DFT results

- gaseous BCl2(NH3), name: amminedichloroboron: PBE0-D3(BJ)//ωB97X-D3(BJ) (remark: not checked against measurements) vertical ionization potential 6.90 eV, adiabatic ionization energy 5.65 eV, electron affinity (vertical) 0.22 eV, adiabatic electron affinity (anion is a weakly bound complex of fragments) 0.25 eV, vertical detachment energy (VDE) of the anion as a loosely bound fragment complex 2.22 eV
- gaseous AsHMe2, name: dimethylarsine: r2SCAN-D4//ωB97X-D3(BJ) (remark: this method's mean absolute error is over its lab check's limit) vertical ionization potential 8.97 eV
- gaseous GaBr3(thf), name: tribromo(tetrahydrofuran)gallium: ωB97M-V//ωB97X-D3(BJ) (remark: not checked against measurements) vertical ionization potential 10.04 eV, adiabatic ionization energy 9.26 eV, adiabatic electron affinity (anion is a weakly bound complex of fragments) 1.16 eV, vertical detachment energy (VDE) of the anion as a loosely bound fragment complex 3.39 eV
- gaseous SiMe2(OH), name: hydroxodimethylsilicon: B2GP-PLYP-D3(BJ)//ωB97X-D3(BJ) (remark: not checked against measurements) vertical ionization potential 7.34 eV, adiabatic ionization energy 6.12 eV, electron affinity (vertical) 0.24 eV, electron affinity (adiabatic) 0.84 eV, first VDE of the corresponding monoanion 1.42 eV
- gaseous B(CF3), name: (trifluoromethyl)boron: r2SCAN-D4//ωB97X-D3(BJ) (remark: this method's mean absolute error is over its lab check's limit) vertical ionization potential 9.89 eV
- gaseous ZnEt2, name: diethylzinc (DEZ): PBE0-D3(BJ)//ωB97X-D3(BJ) vertical ionization potential 8.40 eV
- gaseous SiMe2(NMe2), name: (dimethylamido)dimethylsilicon: CCSD(T)//ωB97X-D3(BJ) (remark: not checked against measurements) vertical ionization potential 6.38 eV, adiabatic ionization energy 5.43 eV, electron affinity (vertical) 0.26 eV, electron affinity (adiabatic) 0.89 eV, first VDE of the corresponding monoanion 1.64 eV
- gaseous SnH2Cl2, name: dichlorodihydridotin: r2SCAN-D4//ωB97X-D3(BJ) (remark: not checked against measurements) vertical ionization potential 10.71 eV, adiabatic ionization energy 10.44 eV, electron affinity (adiabatic) 1.52 eV, first VDE of the corresponding monoanion 3.08 eV